DFT results

- Ca4HfZr3S12 (Pm): HSE06 average distance from the Ca site to its 4 nearest neighbors 2.921 Å